DFT results

Rb3Ag2HgCl9 [P-3m1] | r2SCAN+rVV10 | minimum silver–chlorine bond distance d$_{min}$: 2.52 Å | minimum mercury–chlorine bond distance d$_{min}$: 2.60 Å | minimum rubidium–chlorine bond distance d$_{min}$: 3.60 Å
EuPt4Ag [F-43m] | DFT-r2SCAN | number of electrons in occupied 4d states per Ag atom: 9.9 | Ag 4d-band center vs. E$_F$ (occupied states): -4.25 eV
tetragonal In$_2$Sn intermetallic [I4/mmm, no. 139] | DFT-r2SCAN | electric field gradient V$_{zz}$ at In: 3.19 ×10²¹ V/m² | η of the EFG at In: 0.00 | magnitude of the In quadrupole coupling constant: 59.5 MHz | highest ν$_{NQR}$(In): 9.92 MHz | electric field gradient V$_{zz}$ at Sn: 3.93 ×10²¹ V/m² | η of the EFG at Sn: 0.00
orthorhombic Cu$_3$Zn intermetallic [Pmmn, no. 59] | DFT-r2SCAN | Im ε$_{inter}$ at ħω = 0.5 eV: 5.3 | Im ε$_{inter}$ at ħω = 0.75 eV: 4.9 | Im ε$_{inter}$ at ħω = 1 eV: 8.6 | Im ε$_{inter}$ at ħω = 1.25 eV: 22 | Im ε$_{inter}$ at ħω = 1.5 eV: 21 | Im ε$_{inter}$ at ħω = 2 eV: 6.3